r2SCAN+rVV10 run on Mn2S4Sn (space group Cmmm) finished: average volume per atom = 19.8 A^3/atom